First-principles data

We ran VASP (PBE) on B-doped Si(001) with +4% applied strain in Sb ambient (Δμ_Sb = −0.31 eV) and found that its chemical potential Δμ at clearing is -1.01 eV, its distance to the nearest boundary in the phase diagram is 0.57 eV and its segregation energy E_seg is 0.112 eV.
When Sn-doped Ge(001) with −2.6% applied strain in Cl ambient (Δμ_Cl = −0.2 eV) is calculated with VASP (PBE), the chemical potential Δμ at clearing is -0.679 eV, the average surface stress is 0.0955 N/m, the distance to the nearest boundary in the phase diagram is 0.40 eV and the segregation energy E_seg is -0.268 eV.